Calculated properties

CoRuAs4 [P2/m] | r²SCAN | maximum local magnetic moment: 0.24 μ_B | spontaneous magnetization: 0.00 T | magnetic energy difference ΔE = E_other − E_FM (lowest-energy other order): -3 meV per magnetic atom
MgTiNb2 [Pm] | r²SCAN (remark: the magnetic order is undecided) | maximum local magnetic moment: 0.92 μ_B | spontaneous magnetization: 0.02 T | magnitude of the spin polarisation of the Fermi-level density of states: 1 % | magnetic energy difference ΔE = E_other − E_FM (lowest-energy other order): 0.0 meV per magnetic atom
TiP [I4_1md] | r²SCAN+rVV10 (remark: the magnetic order is undecided) | maximum local magnetic moment: 0.48 μ_B | spontaneous magnetization: 0.27 T | magnitude of the spin polarisation of the Fermi-level density of states: 6 % | magnetic energy difference ΔE = E_other − E_FM (lowest-energy other order): 0.5 meV per magnetic atom
Ru3Ge [P6_3/mmc] | r²SCAN | maximum local magnetic moment: 0.66 μ_B | spontaneous magnetization: 0.44 T | magnitude of the spin polarisation of the Fermi-level density of states: 30 % | magnetic energy difference ΔE = E_other − E_FM (lowest-energy other order): 27 meV per magnetic atom
CuFe(CO3)2 [C2/m] | r²SCAN+U+rVV10 | maximum local magnetic moment: 3.42 μ_B | spontaneous magnetization: 0.00 T | magnetic energy difference ΔE = E_other − E_FM (lowest-energy other order): -36 meV per magnetic atom
Cu3WO5 [Pmma] | r²SCAN+U | maximum local magnetic moment: 0.57 μ_B | spontaneous magnetization: 0.00 T | magnetic energy difference ΔE = E_other − E_FM (lowest-energy other order): -22 meV per magnetic atom
MnFeSc2O6 [P31m] | r²SCAN+U (remark: the magnetic order is undecided) | maximum local magnetic moment: 3.87 μ_B | magnetic energy difference ΔE = E_other − E_FM (lowest-energy other order): -115 meV per magnetic atom
CuAl3O6 [P-3m1] | r²SCAN (remark: the magnetic order is undecided) | maximum local magnetic moment: 1.02 μ_B | spontaneous magnetization: 0.25 T | magnetic energy difference ΔE = E_other − E_FM (lowest-energy other order): 0.0 meV per magnetic atom